Simulation summary

formula  symmetry  system  method  remark  result
TaCu3Zn2  P4/mmm  -  OFR2  -  near-Fermi-level density of states (DOS, window half-width ≈ 0.2 eV) 0.400 states/eV per atom
tetragonal TiRh4Zn2Mg  P4/mmm  -  hybrid DFT (HSE06)  -  near-Fermi-level density of states (DOS, window half-width ≈ 0.2 eV) 0.285 states/eV per atom
BaAgGa3  I4mm  +2.4% biaxial strain in the (001) plane  DFT-PBEsol  doubtful  near-Fermi-level density of states (DOS, window half-width ≈ 0.2 eV) 0.451 states/eV per atom; strain energy per atom 5.643 meV atom⁻¹
trigonal PdCuSb2  P-3m1  -  DFT (LDA)  -  near-Fermi-level density of states (DOS, window half-width ≈ 0.2 eV) 0.413 states/eV per atom
TiGaSi  Cmcm  -  SCAN+rVV10  -  near-Fermi-level density of states (DOS, window half-width ≈ 0.2 eV) 0.482 states/eV per atom
orthorhombic ordered MoGe0.5Si1.5  Amm2  -  DFT-PBEsol  -  near-Fermi-level density of states (DOS, window half-width ≈ 0.2 eV) 0.097 states/eV per atom; Hill shear modulus 179.8 GPa; E_Hill 419.3 GPa; Hill-averaged Poisson ratio 0.166; vL (polycrystal) 7.968 km/s; transverse sound velocity vt of the polycrystalline aggregate 5.043 km/s
tetragonal Mo2Al  I4/mmm  -  HISS  -  near-Fermi-level density of states (DOS, window half-width ≈ 0.2 eV) 0.582 states/eV per atom; average Fermi velocity 4.862 10⁵ m/s
orthorhombic Mn2OsSi  Pmmm  -  PBEsol+SOC  doubtful  near-Fermi-level density of states (DOS, window half-width ≈ 0.2 eV) 0.591 states/eV per atom; largest on-site spin moment 2.657 μB; maximum absolute local orbital moment 0.043 μB